Simulation summary

Calculations on AlB2-type magnesium diboride (at 6 gigapascals) with PW91 yield a basal-plane ρλ of 8.348 10⁻¹⁶ Ω m² and a ρ_0λ along c of 10.07 10⁻¹⁶ Ω m².
With PBEsol, we obtain for hcp Hf in P63/mmc a basal-plane ρλ of 15.04 10⁻¹⁶ Ω m² and a ρ_0λ along c of 11.26 10⁻¹⁶ Ω m².